Simulation summary

MgCd5Te6 [No. 3], Bi on the Cd site (site 3 of 3), 1 out of 10
functional: PBEsol
remark: doubtful
ΔE_sub: 1.77 eV